First-principles data

C22H24S2 [P-1, No. 2]; rVV10; computed band gap: 2.55 eV